When the 60 Ga atoms in amorphous Ga-Zn-O with Ga:Zn = 5:1 (defect-free, quenched sample 4) is calculated with DFT (r2SCAN) (remark: not checked against measurements; a learned potential made the glass), the initial-state Ga 1s core-electron binding energy (CEBE) relative to the mean of all Ga atoms, averaged across the 31 with bonds to 4 O is 0.02 eV and the initial-state Ga 1s core-electron binding energy (CEBE) relative to the mean of all Ga atoms, averaged across the 28 with bonds to 5 O is -0.01 eV.